{"compound": "Sc6IrTe2", "space_group": "P31m", "system": "Sn substituting for Ir, 1 in 6", "method": "r2SCAN", "substitutional energy [eV]": 0.87}
{"compound": "CoEuGe3", "space_group": "I4mm", "system": "(100) facet, 6.4 Å film", "method": "HSE06", "largest on-site spin moment [μ_B]": 6.931}
{"compound": "GaZn3O4", "space_group": "I-42m", "system": "Pb_Ga, 1 in 4", "method": "AM05", "electronic DOS in a window of about ±0.4 eV centered on the Fermi energy [states/eV per atom]": 0.091}
{"compound": "Mn2NbHf", "space_group": "P4/mmm", "system": "(110) facet, 4.3 Å film", "method": "LDA", "net magnetization [μB per atom]": 0.58}
{"compound": "Mo11Ti", "space_group": "C2/m", "system": "Hf_Mo (site 4 of 5), 1 in 33", "method": "AM05", "electronic DOS in a window of about ±0.4 eV centered on the Fermi energy [states/eV per atom]": 0.574}
{"compound": "Ni2AuInSb", "space_group": "P3m1", "system": "Bi substituting for Sb, 1 in 6", "method": "r2SCAN", "substitutional energy [eV]": 0.82}
{"compound": "indium orthovanadate-V", "system": "Cd_V, 1 in 4", "method": "PBEsol", "remark": "doubtful: the cell isn't fully relaxed", "substitutional energy [eV]": 10.00}
{"compound": "cesium hexafluorobromate(V)", "space_group": "R-3m", "system": "(11-20) facet, 14.4 Å film", "method": "r2SCAN", "nearest-neighbor distance averaged over all atoms [Å]": 2.045, "film thickness t from the outermost nuclear positions [Å]": 14.28, "smallest interatomic separation [Å]": 1.871}
{"compound": "AuTi3H3", "space_group": "Pm-3n", "system": "neutral Ti_Au, 28-atom cell", "method": "r2SCAN", "electronic DOS in a window of about ±0.4 eV centered on the Fermi energy [states/eV per atom]": 0.466}
{"compound": "Zr3SnSe6Te2", "space_group": "P1", "method": "rev-vdW-DF2", "volume per atom [Å³ per atom]": 27.8}
{"compound": "AuSn", "space_group": "Pnma", "system": "(110) surface, 9.9 Å film", "method": "TASK", "work function φ [eV]": 3.99}
{"compound": "Fe3Ti2As2", "space_group": "R3m", "method": "DD-r2SCANH", "calculated maximum gap around the Fermi energy [eV]": 1.213, "calculated occupied-unoccupied gap [eV]": 1.213}
{"compound": "MgBa2SbO6", "space_group": "Fm-3m", "system": "P_Sb, 1 in 4", "method": "r2SCAN", "remark": "doubtful: the average over energy may be far from the value at the Fermi level itself, and can even change the other way", "electronic DOS in a window of about ±0.4 eV centered on the Fermi energy [states/eV per atom]": 0.547}
{"compound": "thallium trichlorostannate", "space_group": "R-3", "system": "In_Sn, 1 in 6", "method": "r2SCAN+rVV10", "remark": "doubtful: it includes the strain energy of another functional's geometry", "substitutional energy [eV]": 0.53}
{"compound": "ordered Hf0.5Ti1.5VSi2Ge", "space_group": "Pmm2", "method": "PBEsol", "formation enthalpy [eV atom⁻¹]": -0.47}
{"compound": "MgMnPd6", "space_group": "I4mm", "system": "(100) surface, 3.9 Å film", "method": "PBEsol", "electronic DOS in a window of about ±0.2 eV centered on the Fermi energy [states/eV per atom]": 0.780, "spin polarization near E_F [%]": 13.46, "largest on-site spin moment [μ_B]": 4.019}
{"compound": "Sc6Ru4CuAu", "space_group": "I4/mmm", "method": "SevenNet-0 (machine-learned potential)", "shear sound speed (polycrystalline) [km/s]": 2.001, "Debye temperature (elastic) [K]": 260.2}
{"compound": "GaInSrO4", "space_group": "Imma", "method": "HSE06", "average distance from Ga to its 6 nearest neighbors [Å]": 2.051}
{"compound": "ScRhPtSn", "space_group": "I-4m2", "system": "Fe substituting for Rh, 1 in 8", "method": "HSE06", "substitutional energy [eV]": 2.91}
{"compound": "Be2SeTe", "space_group": "I-42d", "system": "(110) surface, 9.5 Å film", "method": "PBEsol+D3", "CBM depth below vacuum [eV]": 3.86}
{"compound": "Ga2PdPtLa", "space_group": "P4/nmm", "system": "(100) facet, 8.6 Å film", "method": "HSE06", "electronic DOS in a window of about ±0.2 eV centered on the Fermi energy [states/eV per atom]": 0.512}
{"compound": "AlGa4N3P2", "space_group": "C2", "system": "(100) facet, 7.7 Å film", "method": "vdW-DF3-opt2", "remark": "doubtful: the cells may differ in a second way, such as a distortion that only some of them made, so their differences needn't come from the stated change", "ionisation energy [eV]": 5.60}
{"compound": "BiIn3Ba", "space_group": "I4mm", "system": "(100) facet, 4.9 Å film", "method": "r2SCAN", "remark": "doubtful: the cells may differ in a second way, such as a distortion that only some of them made, so their differences needn't come from the stated change", "specific surface energy [J m⁻²]": 0.42}
{"compound": "trisilver arsenate", "space_group": "P-1", "system": "neutral V_Ag (site 1 of 4), 32-atom cell", "method": "r2SCAN", "average nearest-neighbor outward relaxation at the defect site [Å]": 0.118, "maximum host-atom displacement Δr_max [Å]": 0.172}
{"compound": "rutile plumbic oxide", "system": "(100) facet, 12.5 Å film", "method": "r2SCAN", "ionisation energy [eV]": 7.89}
{"compound": "PdGeS", "space_group": "Pca21", "system": "P_Ge, 1 in 8", "method": "r2SCAN", "a [Å]": 5.902, "b-axis length [Å]": 5.960, "unit cell dimension c [Å]": 5.871, "average bond length at the dopant site (4 nearest neighbors) [Å]": 2.345, "change in average atomic volume [%]": -0.292}
{"compound": "Al5NiCo2", "space_group": "I4mm", "method": "PBEsol", "elastic constant C33 [GPa]": 141.1, "elastic constant C44 [GPa]": 107.1, "polycrystalline Poisson's ratio ν (Hill average)": 0.348, "longitudinal sound velocity v_l (polycrystalline) [km/s]": 6.380, "shear sound speed (polycrystalline) [km/s]": 3.080, "Debye temperature (elastic) [K]": 445.0}
{"compound": "Co2RuZrB", "space_group": "P4/mmm", "system": "neutral Ru_Co, 30-atom cell, from the pure elements", "method": "r2SCAN+rVV10", "formation energy E_f [eV]": -0.40}
{"compound": "CuBa2N2", "space_group": "I4/mmm", "system": "(100) facet, 6.0 Å film", "method": "r2SCAN", "specific surface energy [J m⁻²]": 0.96}
{"compound": "BaMoSbO6", "space_group": "P312", "system": "(11-20) surface, 10.8 Å film", "method": "r2SCAN+D3(BJ)-ATM", "CBM depth below vacuum [eV]": 4.42}
{"compound": "Ga6NP5", "space_group": "C222", "system": "neutral O_i, 24-atom cell, from the pure elements", "method": "HSE06", "remark": "doubtful: it includes the strain energy of another functional's geometry", "formation energy E_f [eV]": -1.10}
{"compound": "AuAsO4", "space_group": "C2/c", "method": "N12", "remark": "doubtful: it relaxed to a cell whose proportions differ from the given one's by over 8%", "compression modulus [GPa]": 26}